First-principles data

| formula | symmetry | method | remark | net magnetic moment [μB/atom] |
|---|---|---|---|---|
| orthorhombic potassium copper tantalum selenide KCu2TaSe4 | #40 | r²SCANh | - | 0.00 |
| Pd3Au7 | C2/m | r2SCAN | - | 0.00 |
| InGeSe | R-3m | r²SCAN+rVV10 | - | 0.00 |
| tetragonal YFe8In4 intermetallic | #139 | r2SCAN | - | 1.64 |
| rhombohedral cobalt titanium trioxide (CoTiO3) | #148 | r2SCAN | - | 0.00 |
| LaAg2GaGe | P4/nmm | r2SCAN | - | 0.00 |
| Sr3Ni3Ga4 | R3m | r2SCAN | - | 0.00 |
| hexagonal lithium holmium germanide LiHoGe | #189 | r2SCAN | 4f moments left out | 0.00 |
| tetragonal PtCrSbO6 | #102 | r²SCAN+U | - | 0.00 |
| pyrite-type SiN2 | - | r2SCAN | - | 0.00 |
| cubic Laves phase SrPt2 | - | r2SCAN | - | 0.00 |
| orthorhombic VB2O4 | #60 | r²SCAN+U | - | 0.00 |
| tetragonal zirconium telluride Zr3Te2 | #139 | r²SCAN+rVV10 | - | 0.00 |
| orthorhombic CuAsS | #60 | r2SCAN | - | 0.00 |
| orthorhombic LaYO3 | Pnma | r²SCAN+U | - | 0.00 |
| orthorhombic Mn3CuAl4 intermetallic | #47 | r2SCAN | - | 0.00 |